Calculated properties

| Crystal | Symmetry | Case | Method | WF [eV] |
|---|---|---|---|---|
| tetragonal In1 Ir4 Sc5 | P4/mmm | (110)-oriented surface, thickness t = 6.6 Å | PBEsol | 3.97 |
| full-Heusler NbNi2Ga | - | (110)-oriented surface, thickness t = 4.2 Å | MS1 | 4.56 |
| orthorhombic O4 Ti1 V1 | Pmma | (100)-oriented surface, thickness t = 7.6 Å | HSE06 | 5.55 |
| tetragonal Bi1 Mg8 | I4/mmm | (110)-oriented surface, thickness t = 13.7 Å | PBEsol | 3.79 |
| tetragonal Ni1 Ru1 Sc1 Si2 | I-4m2 | (100)-oriented surface, thickness t = 5.8 Å | optPBE-vdW | 4.63 |
| orthorhombic Ag1 Ca2 N1 | Cmcm | (001)-oriented surface, thickness t = 7.3 Å | HSE06 | 2.50 |
| Co2Pt | I4/mmm | (110) surface, 7.4 Å film | BEEF-vdW | 5.22 |
| orthorhombic C2 Mo1 U1 | Pnma | (001)-oriented surface, thickness t = 5.5 Å | rVV10 | 4.93 |